Computed values

NiSbS (nickel antimony sulfide) [No. 198], r2SCAN lattice parameters and atomic positions by DFT-HSE06 -> areal ballistic conductance for transport normal to the (001) plane 0.236 ×10¹⁵ S/m², areal ballistic conductance for transport normal to the (110) plane 0.227 ×10¹⁵ S/m², areal ballistic conductance for transport normal to the (111) plane 0.227 ×10¹⁵ S/m²
KCu4Se3 [No. 123], r2SCAN lattice parameters and atomic positions by LAK -> areal ballistic conductance for transport normal to the (001) plane 0.107 ×10¹⁵ S/m², areal ballistic conductance for transport normal to the (100) plane 0.283 ×10¹⁵ S/m², areal ballistic conductance for transport normal to the (110) plane 0.268 ×10¹⁵ S/m², areal ballistic conductance for transport normal to the (101) plane 0.270 ×10¹⁵ S/m², areal ballistic conductance for transport normal to the (111) plane 0.261 ×10¹⁵ S/m²
LaNiAsO [No. 129], r2SCAN lattice parameters and atomic positions by DFT-r2SCAN -> areal ballistic conductance for transport normal to the (001) plane 0.0349 ×10¹⁵ S/m², areal ballistic conductance for transport normal to the (100) plane 0.568 ×10¹⁵ S/m², areal ballistic conductance for transport normal to the (110) plane 0.535 ×10¹⁵ S/m², areal ballistic conductance for transport normal to the (101) plane 0.509 ×10¹⁵ S/m², areal ballistic conductance for transport normal to the (111) plane 0.506 ×10¹⁵ S/m²
SrAg2 [Imma], r2SCAN structure, axes a < b < c by DFT-r2SCAN -> areal ballistic conductance for transport normal to the (001) plane 0.399 ×10¹⁵ S/m², areal ballistic conductance for transport normal to the (100) plane 0.428 ×10¹⁵ S/m², areal ballistic conductance for transport normal to the (010) plane 0.338 ×10¹⁵ S/m², areal ballistic conductance for transport normal to the (110) plane 0.435 ×10¹⁵ S/m², areal ballistic conductance for transport normal to the (101) plane 0.429 ×10¹⁵ S/m², areal ballistic conductance for transport normal to the (011) plane 0.373 ×10¹⁵ S/m²
ZrBe2 [No. 191], r2SCAN lattice parameters and atomic positions by r2SCAN + SOC (remark: the lattice has imaginary phonons at 295 K in one or more functionals) -> areal ballistic conductance for transport normal to the (0001) plane 0.940 ×10¹⁵ S/m², areal ballistic conductance for transport normal to the (10-10) plane 0.640 ×10¹⁵ S/m², areal ballistic conductance for transport normal to the (11-20) plane 0.657 ×10¹⁵ S/m², areal ballistic conductance for transport normal to the (10-11) plane 0.834 ×10¹⁵ S/m²
ZrIrSi [Pnma], r2SCAN structure, axes b < a < c by DFT-HSE06 -> areal ballistic conductance for transport normal to the (111) plane 0.395 ×10¹⁵ S/m²
B19 WIr by RPBE (remark: not checked against measurements) -> areal ballistic conductance for transport normal to the (111) plane 1.01 ×10¹⁵ S/m², direction-averaged specific Sharvin conductance 0.972 ×10¹⁵ S/m²
A15 Mo3Ga, r2SCAN lattice parameters and atomic positions by DFT-PBEsol -> areal ballistic conductance for transport normal to the (001) plane 0.598 ×10¹⁵ S/m², areal ballistic conductance for transport normal to the (110) plane 0.533 ×10¹⁵ S/m², areal ballistic conductance for transport normal to the (111) plane 0.538 ×10¹⁵ S/m²
LiRh2Si2 [P4/mbm], r2SCAN structure by LAK -> areal ballistic conductance for transport normal to the (001) plane 0.433 ×10¹⁵ S/m², areal ballistic conductance for transport normal to the (100) plane 0.386 ×10¹⁵ S/m², areal ballistic conductance for transport normal to the (110) plane 0.383 ×10¹⁵ S/m², areal ballistic conductance for transport normal to the (101) plane 0.420 ×10¹⁵ S/m², areal ballistic conductance for transport normal to the (111) plane 0.409 ×10¹⁵ S/m²
Ta6Ga5 [P63/mmc], r2SCAN structure by LAK -> areal ballistic conductance for transport normal to the (0001) plane 0.376 ×10¹⁵ S/m², areal ballistic conductance for transport normal to the (10-10) plane 0.328 ×10¹⁵ S/m², areal ballistic conductance for transport normal to the (11-20) plane 0.327 ×10¹⁵ S/m², areal ballistic conductance for transport normal to the (10-11) plane 0.371 ×10¹⁵ S/m²
Heusler ScPt2In, r2SCAN lattice parameters and atomic positions by DFT-r2SCAN (remark: the lattice has imaginary phonons at 295 K in one or more functionals) -> areal ballistic conductance for transport normal to the (001) plane 0.715 ×10¹⁵ S/m², areal ballistic conductance for transport normal to the (110) plane 0.785 ×10¹⁵ S/m², areal ballistic conductance for transport normal to the (111) plane 0.831 ×10¹⁵ S/m²
LaRhZn [No. 62], DFT-r2SCAN optimised structure, b0 < a0 < c0 by DFT-PBEsol -> areal ballistic conductance for transport normal to the (111) plane 0.368 ×10¹⁵ S/m²
γ′-Cu3Al, with lattice parameters ordered a < b by DFT-PBEsol (remark: not checked against measurements) -> areal ballistic conductance for transport normal to the (001) plane 0.946 ×10¹⁵ S/m², areal ballistic conductance for transport normal to the (100) plane 1.06 ×10¹⁵ S/m², areal ballistic conductance for transport normal to the (010) plane 0.956 ×10¹⁵ S/m², areal ballistic conductance for transport normal to the (110) plane 1.01 ×10¹⁵ S/m², areal ballistic conductance for transport normal to the (101) plane 1.03 ×10¹⁵ S/m², areal ballistic conductance for transport normal to the (011) plane 0.975 ×10¹⁵ S/m²
ZrAs2 [Pnma], r2SCAN structure, axes b < a < c by r2SCAN + SOC -> areal ballistic conductance for transport normal to the (111) plane 0.106 ×10¹⁵ S/m²
YRu2Si2 [I4/mmm], r2SCAN structure by DFT-r2SCAN -> areal ballistic conductance for transport normal to the (001) plane 0.668 ×10¹⁵ S/m², areal ballistic conductance for transport normal to the (100) plane 0.509 ×10¹⁵ S/m², areal ballistic conductance for transport normal to the (110) plane 0.485 ×10¹⁵ S/m², areal ballistic conductance for transport normal to the (101) plane 0.540 ×10¹⁵ S/m², areal ballistic conductance for transport normal to the (111) plane 0.491 ×10¹⁵ S/m²
La3GaBr3 [No. 221], r2SCAN lattice parameters and atomic positions by DFT-HSE06 (remark: without dispersion, so weakly bound layers or chains may lie too far apart) -> areal ballistic conductance for transport normal to the (001) plane 0.153 ×10¹⁵ S/m², areal ballistic conductance for transport normal to the (110) plane 0.153 ×10¹⁵ S/m², areal ballistic conductance for transport normal to the (111) plane 0.153 ×10¹⁵ S/m²
MoPt2 [No. 71] by DFT-r2SCAN (remark: not checked against measurements; the lattice has imaginary phonons at 295 K in one or more functionals) -> areal ballistic conductance for transport normal to the (111) plane 1.07 ×10¹⁵ S/m², direction-averaged specific Sharvin conductance 0.893 ×10¹⁵ S/m²
BaAu [No. 62], relaxed using the r2SCAN functional, b the shortest axis and a the longest by DFT-PBEsol -> areal ballistic conductance for transport normal to the (001) plane 0.267 ×10¹⁵ S/m², areal ballistic conductance for transport normal to the (100) plane 0.261 ×10¹⁵ S/m², areal ballistic conductance for transport normal to the (010) plane 0.338 ×10¹⁵ S/m², areal ballistic conductance for transport normal to the (110) plane 0.320 ×10¹⁵ S/m², areal ballistic conductance for transport normal to the (101) plane 0.271 ×10¹⁵ S/m², areal ballistic conductance for transport normal to the (011) plane 0.312 ×10¹⁵ S/m²
ScNiGe [No. 62], DFT-r2SCAN optimised structure, b0 < a0 < c0 by DFT-HSE06 -> areal ballistic conductance for transport normal to the (111) plane 0.516 ×10¹⁵ S/m²
LaIr4B4 [No. 86], r2SCAN lattice parameters and atomic positions by LAK -> areal ballistic conductance for transport normal to the (001) plane 0.375 ×10¹⁵ S/m², areal ballistic conductance for transport normal to the (100) plane 0.168 ×10¹⁵ S/m², areal ballistic conductance for transport normal to the (110) plane 0.174 ×10¹⁵ S/m², areal ballistic conductance for transport normal to the (101) plane 0.346 ×10¹⁵ S/m², areal ballistic conductance for transport normal to the (111) plane 0.324 ×10¹⁵ S/m²
LuCd3 [Cmcm], r2SCAN structure, axes c < a < b by DFT-r2SCAN -> areal ballistic conductance for transport normal to the (111) plane 0.531 ×10¹⁵ S/m²
TaFeP [No. 62], DFT-r2SCAN optimised structure, b0 < a0 < c0 by DFT-r2SCAN -> areal ballistic conductance for transport normal to the (111) plane 0.208 ×10¹⁵ S/m²
Y3Ni6Al2 [Im-3m], r2SCAN structure by DFT-r2SCAN -> areal ballistic conductance for transport normal to the (001) plane 0.275 ×10¹⁵ S/m², areal ballistic conductance for transport normal to the (110) plane 0.279 ×10¹⁵ S/m², areal ballistic conductance for transport normal to the (111) plane 0.282 ×10¹⁵ S/m²
Y3Ge4 [No. 63], r²SCAN geometry, a < b < c setting by DFT-PBEsol -> areal ballistic conductance for transport normal to the (001) plane 0.280 ×10¹⁵ S/m², areal ballistic conductance for transport normal to the (100) plane 0.301 ×10¹⁵ S/m², areal ballistic conductance for transport normal to the (010) plane 0.234 ×10¹⁵ S/m², areal ballistic conductance for transport normal to the (110) plane 0.293 ×10¹⁵ S/m², areal ballistic conductance for transport normal to the (101) plane 0.298 ×10¹⁵ S/m², areal ballistic conductance for transport normal to the (011) plane 0.239 ×10¹⁵ S/m²
Li2AgSn [No. 216] by DFT-r2SCAN (remark: not checked against measurements) -> areal ballistic conductance for transport normal to the (001) plane 0.613 ×10¹⁵ S/m², areal ballistic conductance for transport normal to the (110) plane 0.611 ×10¹⁵ S/m², areal ballistic conductance for transport normal to the (111) plane 0.625 ×10¹⁵ S/m², direction-averaged specific Sharvin conductance 0.616 ×10¹⁵ S/m²
LuNiC2 [No. 38] by DFT-HSE06 (remark: not checked against measurements; the lattice has imaginary phonons at 295 K in one or more functionals) -> areal ballistic conductance for transport normal to the (001) plane 0.123 ×10¹⁵ S/m², areal ballistic conductance for transport normal to the (100) plane 0.585 ×10¹⁵ S/m², areal ballistic conductance for transport normal to the (010) plane 0.265 ×10¹⁵ S/m², areal ballistic conductance for transport normal to the (110) plane 0.468 ×10¹⁵ S/m², areal ballistic conductance for transport normal to the (101) plane 0.508 ×10¹⁵ S/m², areal ballistic conductance for transport normal to the (011) plane 0.223 ×10¹⁵ S/m²
Ca2N (dicalcium nitride) [No. 166], r2SCAN lattice parameters and atomic positions by DFT-PBEsol (remark: without dispersion, so weakly bound layers or chains may lie too far apart) -> areal ballistic conductance for transport normal to the (0001) plane 0.0819 ×10¹⁵ S/m², areal ballistic conductance for transport normal to the (10-10) plane 0.288 ×10¹⁵ S/m², areal ballistic conductance for transport normal to the (11-20) plane 0.290 ×10¹⁵ S/m², areal ballistic conductance for transport normal to the (10-11) plane 0.286 ×10¹⁵ S/m²
Zr5Sn3 [P63/mcm], r2SCAN structure by r2SCAN + SOC -> areal ballistic conductance for transport normal to the (0001) plane 0.313 ×10¹⁵ S/m², areal ballistic conductance for transport normal to the (10-10) plane 0.210 ×10¹⁵ S/m², areal ballistic conductance for transport normal to the (11-20) plane 0.213 ×10¹⁵ S/m², areal ballistic conductance for transport normal to the (10-11) plane 0.287 ×10¹⁵ S/m²
Zr3Au2Al [No. 227], r2SCAN lattice parameters and atomic positions by LAK -> areal ballistic conductance for transport normal to the (001) plane 0.249 ×10¹⁵ S/m², areal ballistic conductance for transport normal to the (110) plane 0.246 ×10¹⁵ S/m², areal ballistic conductance for transport normal to the (111) plane 0.247 ×10¹⁵ S/m²
ZrNiAl-type LaPtSn, r2SCAN lattice parameters and atomic positions by DFT-HSE06 -> areal ballistic conductance for transport normal to the (0001) plane 0.224 ×10¹⁵ S/m², areal ballistic conductance for transport normal to the (10-10) plane 0.103 ×10¹⁵ S/m², areal ballistic conductance for transport normal to the (11-20) plane 0.106 ×10¹⁵ S/m², areal ballistic conductance for transport normal to the (10-11) plane 0.206 ×10¹⁵ S/m²
LaIr2Si2 [No. 139], r2SCAN lattice parameters and atomic positions by r2SCAN + SOC -> areal ballistic conductance for transport normal to the (001) plane 0.518 ×10¹⁵ S/m², areal ballistic conductance for transport normal to the (100) plane 0.309 ×10¹⁵ S/m², areal ballistic conductance for transport normal to the (110) plane 0.296 ×10¹⁵ S/m², areal ballistic conductance for transport normal to the (101) plane 0.354 ×10¹⁵ S/m², areal ballistic conductance for transport normal to the (111) plane 0.328 ×10¹⁵ S/m²
C14 ReBe2 by LAK (remark: not checked against measurements) -> areal ballistic conductance for transport normal to the (0001) plane 0.880 ×10¹⁵ S/m², areal ballistic conductance for transport normal to the (10-10) plane 0.711 ×10¹⁵ S/m², areal ballistic conductance for transport normal to the (11-20) plane 0.711 ×10¹⁵ S/m², areal ballistic conductance for transport normal to the (10-11) plane 0.772 ×10¹⁵ S/m², direction-averaged specific Sharvin conductance 0.790 ×10¹⁵ S/m²